DFT results

- layer of atomic O on the Si-terminated NbSi2(10-12) surface, oxygen coverage 4.9 nm⁻²: rev-vdW-DF2 (remark: this method missed its lab check on pure metals) mean adsorption energy per O atom (O taken from gaseous H2O minus H2, negative if exothermic) -1.44 eV
- a layer of atomic O on the Al-terminated Al3Ta(110) surface, 10.0 O atoms/nm²: r2SCAN+rVV10 on rescaled rev-vdW-DF2 geometries (remark: the same calculation in rev-vdW-DF2 missed its lab check on pure metals; metastable, as a structure with one of the layer's atoms under the surface lies lower) mean adsorption energy per O atom (O taken from gaseous H2O minus H2, negative if exothermic) -1.66 eV
- a layer of atomic O on the Al-terminated Al3Ti(110) surface, 10.0 O atoms/nm²: rev-vdW-DF2 (remark: this method missed its lab check on pure metals; the layer reconstructs the surface, and other reconstructions may be lower; metastable, as a structure with one of the layer's atoms under the surface lies lower) mean adsorption energy per O atom (O taken from gaseous H2O minus H2, negative if exothermic) -1.87 eV
- layer of atomic O on the Si-terminated C54-TiSi2(111) surface, axes a < b < c, 10.3 O atoms/nm²: RPBE on rescaled rev-vdW-DF2 geometries (remark: the same calculation in rev-vdW-DF2 missed its lab check on pure metals; the clean surface is partly reconstructed; metastable, as a structure with one of the layer's atoms under the surface lies lower) mean adsorption energy per O atom (O taken from gaseous H2O minus H2, negative if exothermic) -0.88 eV
- layer of atomic O on the Ni-terminated δ-Ni2Si(100) surface, axes b < a < c, 9.6 O atoms/nm²: BEEF-vdW on rescaled rev-vdW-DF2 geometries (remark: the same calculation in rev-vdW-DF2 missed its lab check on pure metals; the clean slab may be magnetic; metastable, as a structure with another adatom moved lies lower) mean adsorption energy per O atom (O taken from gaseous H2O minus H2, negative if exothermic) 0.20 eV
- layer of atomic O on the Si-terminated tetragonal WSi2(112) surface, oxygen coverage 4.8 nm⁻²: rev-vdW-DF2 (remark: this method missed its lab check on pure metals) mean adsorption energy per O atom (O taken from gaseous H2O minus H2, negative if exothermic) -1.15 eV
- layer of atomic O on the Si-terminated tetragonal MoSi2(112) surface, oxygen coverage 4.8 nm⁻²: RPBE on rescaled rev-vdW-DF2 geometries (remark: the same calculation in rev-vdW-DF2 missed its lab check on pure metals) mean adsorption energy per O atom (O taken from gaseous H2O minus H2, negative if exothermic) -0.69 eV
- layer of atomic O on the Si-terminated TaSi2(10-12) surface, oxygen coverage 4.9 nm⁻²: RPBE on rescaled rev-vdW-DF2 geometries (remark: the same calculation in rev-vdW-DF2 missed its lab check on pure metals) mean adsorption energy per O atom (O taken from gaseous H2O minus H2, negative if exothermic) -1.04 eV
- layer of atomic O on the stepped Ir(211) surface, oxygen coverage 9.6 nm⁻²: r2SCAN+rVV10 on rescaled rev-vdW-DF2 geometries (remark: the same calculation in rev-vdW-DF2 missed its lab check on pure metals) mean adsorption energy per O atom (O taken from gaseous H2O minus H2, negative if exothermic) 0.69 eV